- the reaction CF* → C* + F* on Pt(111): rev-vdW-DF2 C–F distance in the transition state, breaking bond 2.03 Å, ν_imag of the transition state (magnitude, slab frozen) 187 cm-1, transition-state net Bader charge of the adsorbate -0.62 e, zero-point energy correction to the forward activation energy -0.05 eV